Ag2AlGaSe4 [Pc] by r²SCAN+SOC (remark: doubtful: it includes the strain energy of another functional's geometry) → AgAlSe₂–AgGaSe₂ mixing energy (Pna21 endmembers as reference) 1.444 meV/atom
Ag4Al3GaSe8 [P1] by r²SCANh (remark: doubtful: it includes the strain energy of another functional's geometry) → AgAlSe₂–AgGaSe₂ mixing energy (Pna21 endmembers as reference) 0.541 meV/atom